Task: estimate the r2SCAN+SOC result for a substitutional silver impurity at the indium site (AgIn) (11-fold site) in ZrPtIn5 (P4/mmm, no. 123) (1 of 20 replaced).
Answer: substitution energy -0.32 eV

Task: estimate the rVV10 result for a substitutional bromine impurity at the tellurium site (BrTe) in W2Mo2S7Te (Pm, no. 6) (1 of 4 replaced).
Answer: substitution energy 0.17 eV